Calculations on Mg2Ga in P63/mmc with PBEsol+D3 yield a ΔHf of -0.10 eV per atom. When Mg2Ga (P-62c) is measured, the formation enthalpy is -35.1 kJ/mol (referred to solid Mg and solid Ga).
With MS2, we obtain for AlZn₂Ba₂ in Immm (remark: doubtful: it includes the strain energy of another functional's geometry) a ΔHf of -0.17 eV per atom.